Calculated properties

Q: What does r2SCAN+U give for monoclinic copper manganese gold oxide CuMnAu2O6 in C2/c, monoclinic?
A: The effective mass of holes in the b direction is 4.5 m_0, the effective mass of holes in a direction inclined at 13° to [101] is 4.5 m_0 and the effective mass of holes in a direction inclined at 24° to [10−1] is 7.5 m_0.

Q: What does r2SCAN give for rhombohedral CaLa2Rh9 intermetallic in R-3m, rhombohedral?
A: The spectral width of the hyperbolic regime is 0.00 eV and the ⟨ε2^inter⟩ (800–2500 nm) is 53.

Task: estimate the r2SCAN result for rhombohedral Au4Ga2Sn intermetallic in R-3m, rhombohedral.
Answer: L* value 90, CIELAB red-green coordinate a* 2, CIE b* -2 and CIELAB chroma C* 2

Q: What does r2SCAN+rVV10 shifted to the HSE06 gap give for BaGeAs2 in I-42d?
A: The ordinary refractive index at 589 nm is 4.32 and the n (E ∥ c, λ = 589 nm) is 3.64.

Task: estimate the r2SCAN result for orthorhombic Ca3Mg9Pd2 intermetallic in Immm, orthorhombic.
Answer: imaginary part of the dielectric constant due to interband transitions at 3 eV 4.1 and imaginary part of the dielectric constant due to interband transitions at 5 eV 2.7

Q: What does r2SCAN+rVV10 give for orthorhombic indium sulfide In4S3 in Pnnm, orthorhombic?
A: The effective mass of holes in the b direction is 0.18 m_0, the hole effective mass along [100] is 0.45 m_0 and the hole effective mass along the c axis is 1.7 m_0.

Task: estimate the r2SCAN result for cubic HfZrCoIr intermetallic in F-43m, cubic.
Answer: optical absorption per unit volume of a small spherical particle in water between 400 and 700 nm 12 μm²/μm³ and optical absorption per unit volume of a small spherical particle in water between 700 and 1350 nm 7.0 μm²/μm³

Q: What does r2SCAN give for tetragonal Ti3Au4Al intermetallic in I4/mmm, tetragonal?
A: The product of resistivity and electron mean free path along the least favourable axis is 76.3 ×10⁻¹⁶ Ω m² and the degree of transport spin polarisation is -23 %.

Q: What does r2SCAN+U give for Mg6NiCoO8 in P4/mmm?
A: The hull distance is 0.0 meV per atom and the density is 4.37 g/cc.

Q: What does r2SCAN give for LaAg3Ga3 in P21/m?
A: The 4s-projected electron count per Ga site in the occupied bands is 1.2, the occupied Ga 4s band center relative to the Fermi level is -6.50 eV, the 4p-projected electron count per Ga site in the occupied bands is 2.3 and the occupied Ga 4p band center relative to the Fermi level is -2.96 eV.

Q: What does r2SCAN give for orthorhombic Ti2NiPd intermetallic in Pmm2, orthorhombic?
A: The DOS at the Fermi level is 0.93 per eV per atom.

Q: What does r2SCAN give for trigonal KTa(PO4)2 in P-3, trigonal?
A: The ΔE(VB1–VB2) is 0.00 eV.

Task: estimate the r2SCAN+rVV10 result for triclinic gold tin antimonide Au3SnSb3 in P-1, triclinic.
Answer: mean net atomic charge of Au from Bader analysis -0.64 e, mean net atomic charge of Sn from Bader analysis 0.71 e and mean net atomic charge of Sb from Bader analysis 0.40 e

Task: estimate the r2SCAN result for rhombohedral potassium thallium aluminum fluoride K2TlAl3F12 in R-3m, rhombohedral.
Answer: conduction-band effective mass 1.80 m_0

Task: estimate the HSE06 result for Cu3NbTe3Se in R3m.
Answer: calculated band-gap energy 1.47 eV

Task: estimate the r2SCAN result for Zr6FeZn in C2/m.
Answer: net magnetic moment μ 0.00 μB/atom